Computed values

Compound; Symmetry; Method; Electronic DOS in a window of about ±0.2 eV centered on the Fermi energy [states/eV per atom]
Ti4CN3; Cmmm; DFT-PBE; 0.357